First-principles data

- V_N defect in the interface region of Al2SiO5 on GaN(0001), 4.1 Å into the GaN from interface 1, the Ga face, (0001), of GaN against Al2SiO5, total charge +1, reaction: the N vacancy + H2 → 2 H on its cations: r²SCAN + harmonic transition-state theory (remark: one path at one site in one model; the H2 is bound to the site; more than one step, with one saddle converged; only H's modes are counted; no tunnelling; not checked against measurements) hydrogen/deuterium rate ratio of the back reaction at 125 °C 1.2, hydrogen/deuterium rate ratio of the back reaction at 400 °C 1.2